{"compound": "calcium zirconium trioxide (CaZrO3)", "space_group": "No. 161", "method": "PBEsol0", "elastic stiffness coefficient c33 [GPa]": 215.9, "elastic stiffness coefficient c44 [GPa]": 85.03, "isotropic Poisson ratio (VRH)": 0.284, "longitudinal acoustic velocity (polycrystalline average) [km s⁻¹]": 7.751, "transverse acoustic velocity v_T in polycrystalline form [km s⁻¹]": 4.257, "Debye temperature from elastic constants [K]": 602.6}
{"compound": "anhydrous magnesium sulfate (MgSO4)", "space_group": "No. 63", "system": "under an applied pressure of 7.5 GPa", "method": "PBEsol", "Hill-averaged shear modulus G_H [GPa]": 63.60, "VRH Young's modulus [GPa]": 159.2, "isotropic Poisson ratio (VRH)": 0.252, "longitudinal acoustic velocity (polycrystalline average) [km s⁻¹]": 7.652, "transverse acoustic velocity v_T in polycrystalline form [km s⁻¹]": 4.407}